formula & symmetry & theory & result \\
\hline
Mn5Co4B2 & I41/amd & r2SCAN & bulk modulus B0 195 GPa \\
V(110) on La2SiO5(−101) (X1 oxyorthosilicate structure) & - & r2SCAN+rVV10 with HSE06 band edges & n-type Schottky barrier 1.97 eV \\
AlN(10-10) (P6₃mc)/ZnTe(100) (F-43m) interface & - & r2SCAN+rVV10 & W_sep 0.861 J m⁻²; shortest interatomic distance across the interface 1.97 angstrom; interface dipole Δ -0.318 eV \\
In₀.₃₇₅Ga₀.₆₂₅As₀.₈₇₅Sb₀.₁₂₅/AlAs₁₋ₓSbₓ (x = 0.625) heterojunction grown on InP(001) & - & HSE06 + spin-orbit coupling & barrier height for electrons going from In₀.₃₇₅Ga₀.₆₂₅As₀.₈₇₅Sb₀.₁₂₅ to AlAs₀.₃₇₅Sb₀.₆₂₅ 0.845 eV; barrier height for holes going from In₀.₃₇₅Ga₀.₆₂₅As₀.₈₇₅Sb₀.₁₂₅ to AlAs₀.₃₇₅Sb₀.₆₂₅ 0.0667 eV; theoretical band gap Eg of In₀.₃₇₅Ga₀.₆₂₅As₀.₈₇₅Sb₀.₁₂₅ 0.502 eV; theoretical band gap Eg of AlAs₀.₃₇₅Sb₀.₆₂₅ 1.41 eV \\